Simulation summary

With DFT-r2SCAN, we obtain for a neutral Ca monovacancy (VCa) (site 2 of 3) in tetragonal Ca5AuZn4 in P4/mmm (40-atom host supercell, chemical potentials taken from the elemental phases) (remark: doubtful) a defect formation enthalpy ΔH_f of 1.59 eV. With r²SCAN+D4, we obtain for a neutral S-on-P antisite (SP) in a sheet of AlPSiS (48-atom host supercell) (remark: doubtful) a VBM depth below vacuum of 5.11 eV. Calculations on monoclinic TiNbSi4 in C2/m with DFT-r2SCAN yield an electronic DOS in a window of about ±0.4 eV centered on the Fermi energy of 0.384 states/eV per atom. With DFT-r2SCAN, we obtain for the tetragonal PtGaSi (100) surface in P4/nmm (d_slab = 10.3 Å) a surface energy σ of 1.22 J m-2. Calculations on tetragonal Zr6PdIn in I4/mmm with DFT-PBEsol yield a lowest optical-branch frequency at the BZ center (negative for an imaginary mode) of 73.26 cm-1. Calculations on C replacing N (CN) in cubic NaBa4B3N6 in Im-3m (1 out of 12) with r²SCAN+D4 yield a total magnetization of the cell of 1 Bohr magnetons and a largest local magnetic moment (spin contribution) of 0.261 Bohr magnetons. Calculations on a neutral N monovacancy (VN) (site 6 of 6) in trigonal HfZr4TiN6 in P3m1 (36-atom host supercell) with DFT-r2SCAN yield an electronic DOS in a window of about ±0.4 eV centered on the Fermi energy of 0.347 states/eV per atom. With DFT-r2SCAN, we obtain for Br replacing Se (BrSe) (next to 3 Ag and 1 Cr) in monoclinic SrAgCrSe3 in P21/m (x_Br = 16.7%) a total magnetization of the cell of 7 Bohr magnetons and a largest local magnetic moment (spin contribution) of 3.473 Bohr magnetons.